{"formula": "fluorinated β-Ga₂O₃(010) with 11.6 F/nm²", "case": "reaction Ga(CH3)2* + F* + Al(CH3)3(g) → Ga(CH3)3* + AlF(CH3)2(g) at a top Ga atom (originally bonded to 3 F and 2 O), surface area of 1.37 nm² per cell", "xc": "RPBE//r2SCAN+rVV10", "remark": "not checked against measurements; a state may be metastable; the surface is metastable, as it has a lower form", "energy change on ligand uptake [eV]": 0.01}
{"formula": "amorphous HfF₄", "case": "reaction Hf(acac)2* + F* + Hacac(g) → Hf(acac)3* + HF(g) at a top Hf atom (originally bonded to 6 F), surface area of 1.39 nm² per cell", "xc": "RPBE//r2SCAN+rVV10", "remark": "not checked against measurements; a state may be metastable; crowded by its periodic images; includes a rearrangement of the surface; one site of one small amorphous model", "energy change on ligand uptake [eV]": 1.51}